Computed values

intermediate of HF/H3O⁺-mediated Al-N bond scission in AlF2(H2O)-NHAl(OH)2(H2O), a cluster model of AlN, in aqueous solution, 3 further explicit waters, etchant at 1 mol/L, its parts already together, a path on which the metal first binds the new group; at this point: with the bond whole and a new group other than water on the metal by B3LYP-D4/C-PCM => length of the Al–N bond to the leaving group 1.920 Å
first intermediate in the cleavage of the Al–N bond of the AlN cluster model AlCl2(H2O)-NHAl(OH)2(H2O) by HF2⁻ in water, 3 further explicit waters, etchant at 1 mol/L, a path on which the metal first binds the new group; at this point: with the bond whole and a new group other than water on the metal by B3LYP-D4/C-PCM => length of the Al–N bond to the leaving group 2.015 Å, interatomic distance between Al and F in the new bond 1.799 Å, new bond–leaving group bond angle 93 degrees